DFT results

According to DFT (PBE), a neutral Cu monovacancy in tetragonal RbCu₄S₃ in P4/mmm (32-site supercell) (remark: doubtful) has a density of electronic states g(E) within roughly 0.4 eV on either side of the Fermi level of 0.521 states/eV per atom.
According to DFT-LDA, a neutral Al monovacancy in orthorhombic MgCuAl₂ in Cmcm (32-site supercell) has a density of electronic states g(E) within roughly 0.4 eV on either side of the Fermi level of 0.309 states/eV per atom.
At the r2SCAN meta-GGA level, orthorhombic FePtPdNi in Pmmm shows a density of electronic states g(E) within roughly 0.4 eV on either side of the Fermi level of 0.655 states/eV per atom, a spin polarization around the Fermi energy of -57.54 % and a maximum local spin moment of 3.435 μ_B.
At the DFT (PBEsol) level, Bi substituting for In in La3InN in P4/mmm (under -1.2% of biaxial strain in the (001) plane, 16.7% Bi) shows a density of electronic states g(E) within roughly 0.4 eV on either side of the Fermi level of 0.544 states/eV per atom.